DFT results

| Formula | System | Functional | Remark | Largest displacement of a host atom [Å] | Strain energy of the host lattice [eV] |
|---|---|---|---|---|---|
| transition state for O penetration into the Rh(100) surface | O coverage 1.7 atoms/nm², between the most stable subsurface sites at depths of up to 2.15 Å and 2.15–4.3 Å | rev-vdW-DF2 | the saddle leads to a state with a displaced host atom | 0.83 | 2.37 |